Computed values

formula	symmetry	case	method	remark	result
ordered InTe0.5Se0.125S0.375	-	two-dimensional structure	PBEsol	-	nearest-neighbor distance averaged over all atoms 2.682 Å; z_max − z_min of the atomic positions 5.497 Å; a-axis length 8.161 Å; average distance from Se to its 3 nearest neighbors 2.678 Å; average distance from S to its 3 nearest neighbors 2.572 Å
CaHgF2I2(11-20) surface	R-3m	5.9 Å thick film	PBEsol	-	valence band maximum below the vacuum level 6.1 eV
GaAlP2	R3m	(11-20) surface, 9.6 Å film	PET-OMat-S (machine-learned potential)	-	surface energy 0.8 J m⁻²
In2S3 (indium(III) sulfide)	R-3c	(0001) facet, 8.9 Å thick film	PBE	-	surface energy 0.0 J m⁻²
ZrCuSi2	P4/nmm	-1% biaxial strain in the (001) plane, indexed on the ordered cell	LDA	-	DOS within ~0.4 eV of EF 0.344 states/eV per atom
Cu3Al4	C2/m	(100) surface, 17.4 Å film	PBE	-	DOS within ~0.2 eV of EF 0.350 states/eV per atom
CaPd2As2(100) surface	I4/mmm	4.3 Å thick film	r²SCAN	-	nearest-neighbor distance averaged over all atoms 2.522 Å; extent of the slab's atomic coordinates along the surface normal 2.561 Å; minimum atomic pair distance r_min 2.440 Å
Y3Sc4N7	R3m	-	PBEsol	-	ΔHf -1.9 eV atom⁻¹
Sn3SiGe4	P-43m	-	PET-MAD-S 1.6 (machine-learned potential)	-	bulk elastic modulus 55 GPa
ordered Sn0.5Ge0.5Se2	P2/m	two-dimensional structure, 2-layer	vdW-DF-cx	-	valence band maximum below the vacuum level 5.9 eV
TaW(100) surface	P2/m	9.4 Å thick film	PBE	-	electron work function 3.9 eV
Co3Al2Fe	P-3m1	-	PBEsol	doubtful: it includes the strain energy of another functional's geometry	E_mix (ref. CoAl and CoFe, both Pm-3m) 5.328 meV per atom